DFT results

| crystal | symmetry | system | functional | remark | result |
|---|---|---|---|---|---|
| Ba2CaTcO6 | I4/m | - | HSE06 | - | computed band-gap energy 0.00 eV |
| GaSF | Pnnm | Sb substituting for S, 1 in 8 | LDA | - | cell spin magnetic moment 1 μB; largest on-site spin moment 0.283 μB |
| PdNiIn2 | Fm-3m | (110) surface, 4.5 Å film | PBEsol | - | specific surface energy 1.02 J/m^2 |
| Hf4TaSe10 | P-1 | titanium-for-hafnium substitution (site 1 of 2), site fraction 1/8 | r2SCAN+SOC | doubtful: it includes the strain energy of another functional's geometry | substitutional energy 0.78 eV |
| Co3SiGe2 | P-3m1 | - | r²SCAN | - | bulk modulus 193 GPa |
| Ag2SiTe3 | Cmc21 | - | r²SCAN | - | average electron effective mass 0.13 m_e |
| HfSn3S6Se2 | P3m1 | neutral vacant sulfur site (site 2 of 6), 36-site supercell, all Δμ = 0 relative to the elemental phases | HSE06+D3(BJ) | doubtful: it includes the strain energy of another functional's geometry | E_f 1.94 eV |
| Y3IrNi2Al3 | P-62m | (10-10) slab, 6.0-Å-thick slab | HSE06 | - | computed band-gap energy 0.00 eV |
| Ge3Si | R-3 | - | r²SCAN | - | a 9.711 angstrom; lattice parameter c 5.980 angstrom |
| CeRuAsO | P4/nmm | (100) surface, 6.1 Å film | PBEsol | - | work function 3.66 eV |
| IrCo3Ag3Cu | P-4m2 | rhodium-for-iridium substitution, site fraction 1/4 | PBEsol | - | substitutional energy -0.52 eV |
| AuGa2Se4 | P-42m | neutral Ga-on-Au antisite, 28-atom cell | r²SCAN | - | electronic density of states near the Fermi level (within about 0.4 eV) 0.330 states/eV per atom |
| CuF3 | R-3c | - | r²SCAN | - | a 5.018 angstrom; lattice parameter c 12.97 angstrom |
| Zr4IrGa | I422 | neutral vacant zirconium site, 24-atom simulation cell | r²SCAN | - | electronic density of states near the Fermi level (within about 0.4 eV) 1.020 states/eV per atom |
| Fe5IrCo8 | Amm2 | - | PBEsol | - | magnetization M 1.74 μB/atom |
| W3Mo | Fm-3m | tantalum-for-tungsten substitution (next to 8 W), site fraction 1/24 | BEEF-vdW | doubtful | electronic density of states near the Fermi level (within about 0.4 eV) 0.543 states/eV per atom |